First-principles data

Crystal & Space group & System & Method & Remark & Result & experiment \\
\hline
CoFe & - & (110) thin film, approximately 10 Å thick & PBEsol & - & work function 5.01 eV & - \\
ZnSnAsP & Cc & neutral O interstitial, 32-atom cell & r2SCAN & - & largest shift of a host atom 0.537 Å & - \\
PdNi & R-3m & (11-20) surface, 9.3 Å film & PBE & - & net moment 0.52 μB/atom & - \\
ScInN$_{2}$ & P3m1 & - & PET-OMAD-S (machine-learned potential) & - & elastic constant C44 65.56 GPa & - \\
PbCa$_{2}$F$_{6}$ (10-10) & P-3m1 & 6.8 Å thin film & r2SCAN+rVV10+SOC & doubtful: it includes the strain energy of another functional's geometry & surface energy 0.78 J/m2 & - \\
chalcopyrite ZnGeAs$_{2}$ (110) & - & 4.1 Å thin film & optB86b-vdW & - & electron affinity 4.51 eV & ZnGeAs2 (chalcopyrite, I-42d): electron affinity 4.2 eV \\
TiGeSi$_{2}$N$_{4}$O$_{2}$ & P1 & - & PBEsol & - & mean electron mass 1.93 m_e & - \\
Sc$_{3}$In$_{2}$N$_{5}$ (010) & Immm & 4.6 Å thin film & PBE & - & electron affinity 2.98 eV & - \\
Ta$_{2}$PdS$_{6}$ & - & 2D sheet & PBEsol & - & lattice constant a 3.234 Å; lattice constant b 18.01 Å; mean distance to the nearest neighbour 2.391 Å; height between the outermost atoms 3.650 Å; mean distance from Ta to its 7 nearest neighbours 2.489 Å & - \\
MgLaGa & P31m & Sn$_{Mg}$ defect, 1 in every 9 substituted & r2SCAN & - & substitution energy -0.22 eV & - \\
Ti$_{7}$NbN$_{8}$ & C2/m & V$_{N}$[0] defect (site 3 of 4), calculated in a cell of 32 atoms & PBEsol & - & density of states within about 0.4 eV of the Fermi level 0.416 states/eV per atom & - \\
InAlPSb & Pmm2 & P$_{In}$[0] defect, 32-atom supercell, referenced to the pure elements & PBEsol & - & defect formation energy 1.60 eV & - \\
Hf2ZrC3 & P2/m & B substituting for C (site 1 of 4), 16.7% B & PBEsol & - & density of states within about 0.4 eV of the Fermi level 0.222 states/eV per atom & - \\
In$_{2}$AlAs$_{3}$ (11-20) & P3m1 & 6.3 Å thin film & HSE06@PBE & - & calculated band gap 0.96 eV & - \\
GdFeO3-type BaZrS$_{3}$ (001) & - & 10.4 Å thin film & PBEsol & - & electron affinity 4.87 eV & - \\
Sn$_{2}$SSe$_{3}$ & Pc & - & r2SCAN+D3(BJ) & - & calculated band gap 1.03 eV & - \\